Calculated properties

HSE06 hybrid DFT run on InSCl in P21/m finished: calculated smallest direct gap = 2.97 eV
r2SCAN+rVV10 run on La3AgSiSe7 in P63 finished: calculated smallest direct gap = 2.06 eV
r2SCAN+rVV10 run on rock-salt lead(II) sulfide finished: calculated smallest direct gap = 0.59 eV; vs expt.: smallest direct gap = 0.41 eV (rocksalt, 300 K, direct)
HSE06 hybrid DFT run on SiBr2 in Pnma finished: calculated smallest direct gap = 2.65 eV
HSE06 hybrid DFT run on Na2BaO(O2) in P63mc finished: calculated smallest direct gap = 4.20 eV
HSE06 hybrid DFT run on K2 Pd1 Se2 in Immm finished: calculated smallest direct gap = 2.37 eV
HSE06 hybrid DFT run on clausthalite (lead(II) selenide) finished: calculated smallest direct gap = 0.72 eV; vs expt.: smallest direct gap = 0.29 eV (rocksalt, 300 K)
HSE06 hybrid DFT run on Be1 N1 Na1 in P4/nmm finished: calculated smallest direct gap = 3.67 eV
HSE06 hybrid DFT run on N2 Na1 Ta1 in R-3m finished: calculated smallest direct gap = 2.92 eV
r2SCAN+rVV10 run on MgCl2 in I-42d finished: calculated smallest direct gap = 5.84 eV; vs expt.: MgCl2 (R-3m): band gap = 9.2 eV
r2SCAN meta-GGA run on PdPtS2 in Pmmm finished: calculated smallest direct gap = 0.25 eV
HSE06 hybrid DFT run on Ba1 In2 Te4 in Cccm finished: calculated smallest direct gap = 1.84 eV